Task: estimate the transition-state theory on HSE06-D3(BJ)//r²SCAN+rVV10 result for the reaction O-H* + SiH3Cl → O-SiH3* + HCl on a-SiO2 (4.1 OH/nm²) (1.45 nm² cell, gas at 10 Pa) (remark: r2SCAN+rVV10 missed its lab check on sticking probabilities; one patch of a glass that a learned potential made; the adsorbed and transition states count from slightly different forms of the surface; the reference surface relaxed to a lower form; the slab has a lower form).
Answer: Arrhenius activation energy at 250 °C, relative to the adsorbed state 1.09 eV and log10 k_fwd (k_fwd in s⁻¹, adsorbed reactant) at 250 °C 0.8

Task: estimate the transition-state theory on optB88-vdW//r²SCAN+rVV10 result for the reaction HfCp(NMe2)3 → C11H22HfN3* + H* (by C-H scission; HfCp(NMe2)3 = (cyclopentadienyl)tris(dimethylamido)hafnium) at a full inhibitor layer of iodoethane (bound by EtI → C2H4* + I* + ½ H2; 2.7 per nm²), less one molecule per cell, on W(110) (clean surface) (1.48 nm² cell, gas at 10 Pa) (remark: not checked against measurements; an unconfirmed saddle; the inhibitors move aside, over an unknown barrier; the reference layer relaxed to a lower form; with estimated vibrations).
Answer: Arrhenius activation energy at 250 °C, relative to the adsorbed state 0.76 eV, log10 k_fwd (k_fwd in s⁻¹, adsorbed reactant) at 250 °C 5.8, log10(k_rev/s⁻¹) at 250 °C 0.8 and log10 of the reactive sticking coefficient at 250 °C -5.9